First-principles data

compound, space group, system, functional, work function [eV]
ZnNiPr (10-12) surface, #189, no spin, r²SCAN, 3.07
ErNi4As2, P42/mnm, "(211) surface, no spin", r²SCAN, 4.31
Cu4SrSi3 (101) surface, #123, -, r²SCAN, 2.95
NbTaB (021) surface, #63, -, r²SCAN+rVV10, 4.30
CuYSb2 (101) surface, #129, -, r²SCAN, 4.54
Ti2HfN3 (103) surface, #71, -, r²SCAN, 2.43
Ni2SrGe2 (102) surface, #139, no spin, r²SCAN, 3.84
AgY2Te (010) surface, #63, -, r²SCAN, 3.57
LaY2Te4, Cmcm, (023) surface, r²SCAN+rVV10, 3.87
Ta2Co6B, Fm-3m, (311) surface, r²SCAN, 4.50
Hf3C2O (310) surface, #12, -, GGA-PBEsol, 2.74
Yb3Sn5, Cmcm, (111) surface, r²SCAN, 3.92
MnSc2H6 (111) surface, #225, -, r²SCAN, 2.51
Sc6NiTe2, P-62m, (10-10) surface, r²SCAN+rVV10, 3.44
YGe3 (111) surface, #63, -, GGA-PBEsol, 3.73
Ta3HfC2 (0001) surface, #164, -, r²SCAN, 4.82
Al9Rh3Nd2 (100) surface, #63, -, GGA-PBEsol, 3.90
B2 CoAl, Pm-3m, (210) surface, r²SCAN+rVV10, 4.39
AlPd5Mg2 (201) surface, #55, -, r²SCAN, 4.41
MnMoNb4 (113) surface, #123, no spin, r²SCAN, 3.81
MoW (112) surface, #65, -, r²SCAN, 4.35
Ga3SrGe (100) surface, #107, -, r²SCAN, 3.76
Mn3Ta5 (210) surface, #115, -, r²SCAN, 4.07
SnNi3 (001) surface, #59, no spin, r²SCAN, 4.70